Computed values

formula  space group  theory  result
Y3P2Se  P-3m1, no. 164  r²SCAN  calculated density 4.84 g/cm³; energy relative to competing phases -5 meV atom⁻¹; cohesion energy 5.62 eV atom⁻¹; total density of states (TDOS) at EF 0.21 per eV per atom
Ga2Mg3Si2  Immm, no. 71  r²SCAN  calculated density 3.30 g/cm³; energy relative to competing phases 117 meV atom⁻¹; cohesion energy 2.91 eV atom⁻¹; total density of states (TDOS) at EF 0.24 per eV per atom
ZnFeC2O6  R-3, no. 148  r²SCAN+U  calculated density 4.19 g/cm³; energy relative to competing phases 0 meV atom⁻¹
Ca2Ge3O8  C2/m, no. 12  r²SCAN  calculated density 4.66 g/cm³; energy relative to competing phases 15 meV atom⁻¹; cohesion energy 5.30 eV atom⁻¹